Compound & Symmetry & Case & Theory & Remark & Result \\
\hline
Cd$_{6}$Se$_{5}$Te & Cm & under biaxial strain of -1.6% in the (100) plane & PET-MAD-S 1.6 (machine-learned potential) & - & energy difference ΔE with respect to the unstrained lattice 3.038 meV/atom; mean in-plane stress σ$_{∥}$ (positive = tensile) -1.031 GPa \\
rutile titanium(IV) oxide & P4$_{2}$/mnm & under biaxial strain of -0.5% in the (001) plane & DFT-r2SCAN & - & energy difference ΔE with respect to the unstrained lattice 0.626 meV/atom; mean in-plane stress σ$_{∥}$ (positive = tensile) -1.956 GPa \\
KCoNiIn$_{9}$ & P-6m2 & (10-10) plane strained biaxially by +2.4%, remaining dimensions unchanged & PET-MAD-S 1.6 (machine-learned potential) & - & energy difference ΔE with respect to the unstrained lattice 9.254 meV/atom; mean in-plane stress σ$_{∥}$ (positive = tensile) 2.478 GPa \\
tetragonal Ru2Si3 & P-4c2 & -4.5% uniaxial strain along [001], other dimensions held & PET-MAD-S 1.6+D3(BJ) (machine-learned potential) & - & energy difference ΔE with respect to the unstrained lattice 27.00 meV/atom; longitudinal stress in uniaxial tension (+) or compression (−) -15.04 GPa \\
LiZr$_{2}$S$_{4}$ & C2/m & under biaxial strain of -3.6% in the (100) plane & PET-OMat-S (machine-learned potential) & - & energy difference ΔE with respect to the unstrained lattice 27.41 meV/atom; mean in-plane stress σ$_{∥}$ (positive = tensile) -6.177 GPa \\
ordered NiSi$_{0.25}$Ge$_{0.75}$ & Pmn2$_{1}$ & -3% [001] uniaxial strain & DFT-PBEsol & doubtful & energy difference ΔE with respect to the unstrained lattice 4.613 meV/atom \\
ZrV$_{3}$O$_{8}$ & C2/m & -1% [010] uniaxial strain & PET-OMat-S (machine-learned potential) & - & energy difference ΔE with respect to the unstrained lattice 0.925 meV/atom; longitudinal stress in uniaxial tension (+) or compression (−) -2.681 GPa \\
Mg3Zn5O8 & Pm & +0.75% shear strain between [001] and [010] & PBEsol+D3 & - & energy difference ΔE with respect to the unstrained lattice 0.075 meV/atom; tangential stress 0.271 GPa \\
Mo5Ag & P2/m & -2% uniaxial strain along [001] & EAM (force field) & - & energy difference ΔE with respect to the unstrained lattice 5.643 meV/atom; longitudinal stress in uniaxial tension (+) or compression (−) -5.595 GPa \\
tungsten(IV) sulfide & P6$_{3}$/mmc & -2.4% [11-20] uniaxial strain & MACE-MPA-0+D3(BJ) (machine-learned potential) & - & energy difference ΔE with respect to the unstrained lattice 8.614 meV/atom; longitudinal stress in uniaxial tension (+) or compression (−) -6.544 GPa \\
In$_{5}$Ga$_{3}$P$_{3}$Sb$_{5}$ & Pm & under biaxial strain of +2.4% in the (100) plane & DFT-r2SCAN & - & energy difference ΔE with respect to the unstrained lattice 8.724 meV/atom; mean in-plane stress σ$_{∥}$ (positive = tensile) 2.022 GPa \\
trigonal tellurium & - & +0.75% [11-20] uniaxial strain & PBE+rVV10L & - & energy difference ΔE with respect to the unstrained lattice 0.131 meV/atom; longitudinal stress in uniaxial tension (+) or compression (−) 0.186 GPa \\
ordered Sn$_{0.25}$Si$_{0.75}$ & P-4m2 & under biaxial strain of +2% in the (110) plane & SevenNet-0 (machine-learned potential) & - & energy difference ΔE with respect to the unstrained lattice 5.655 meV/atom; mean in-plane stress σ$_{∥}$ (positive = tensile) 1.946 GPa \\
Ge3Si7 & Cm & +2% biaxial strain in the (100) plane & Tersoff (force field) & - & energy difference ΔE with respect to the unstrained lattice 9.404 meV/atom; mean in-plane stress σ$_{∥}$ (positive = tensile) 3.540 GPa \\
Au$_{7}$Cu$_{3}$ & C2 & under biaxial strain of +3% in the (100) plane & DFT-PBE & doubtful & energy difference ΔE with respect to the unstrained lattice 8.410 meV/atom \\
SnPtS$_{3}$Se & P3m1 & under biaxial strain of -0.8% in the (0001) plane & PBE+D3(BJ) & - & energy difference ΔE with respect to the unstrained lattice 1.681 meV/atom; mean in-plane stress σ$_{∥}$ (positive = tensile) -1.479 GPa \\
graphite (carbon) & P6$_{3}$/mmc & under biaxial strain of -1% in the (0001) plane & rev-vdW-DF2 & - & energy difference ΔE with respect to the unstrained lattice 7.127 meV/atom; mean in-plane stress σ$_{∥}$ (positive = tensile) -13.12 GPa \\
GeSi3 & P3m1 & +1.2% biaxial strain in the (0001) plane & Tersoff (force field) & - & energy difference ΔE with respect to the unstrained lattice 3.758 meV/atom; mean in-plane stress σ$_{∥}$ (positive = tensile) 2.397 GPa \\
erbium nickel silicide (ErNi2Si2) & I4/mmm & +3% biaxial strain in the (100) plane, other dimensions held & CHGNet 0.3.0 (machine-learned potential) & - & energy difference ΔE with respect to the unstrained lattice 22.25 meV/atom; mean in-plane stress σ$_{∥}$ (positive = tensile) 7.132 GPa \\
ordered PbS$_{0.2}$Se$_{0.8}$ & I4/mmm & under biaxial strain of -1.5% in the (110) plane & GFN1-xTB (tight binding) & - & energy difference ΔE with respect to the unstrained lattice 11.21 meV/atom; mean in-plane stress σ$_{∥}$ (positive = tensile) -4.868 GPa \\
ordered HgS$_{0.5}$Te$_{0.5}$ & P3m1 & under biaxial strain of +1% in the (0001) plane & PET-OMat-S (machine-learned potential) & - & energy difference ΔE with respect to the unstrained lattice 1.293 meV/atom; mean in-plane stress σ$_{∥}$ (positive = tensile) 0.648 GPa \\
Pb$_{2}$SnHfO$_{6}$ & R3m & -4.5% [11-20] uniaxial strain & DFT-PBE & - & energy difference ΔE with respect to the unstrained lattice 17.94 meV/atom; longitudinal stress in uniaxial tension (+) or compression (−) -8.641 GPa \\
2H-WTe2 & P63/mmc & -1.5% biaxial strain in the (0001) plane & rev-vdW-DF2 & - & energy difference ΔE with respect to the unstrained lattice 6.158 meV/atom; mean in-plane stress σ$_{∥}$ (positive = tensile) -2.409 GPa \\
MgZnSn4O10 & Amm2 & +1% biaxial strain in the (001) plane & rigid-ion Morse (force field) & - & energy difference ΔE with respect to the unstrained lattice 2.461 meV/atom; mean in-plane stress σ$_{∥}$ (positive = tensile) 3.009 GPa \\